Q: What does r2SCAN give for SrFe2C2 (I4/mmm, #139)?
A: The volume-specific absorption cross-section σ_abs/V of a small sphere in H₂O (400–700 nm) is 21 μm²/μm³ and the volume-specific absorption cross-section σ_abs/V of a small sphere in H₂O (700–1350 nm) is 6.3 μm²/μm³.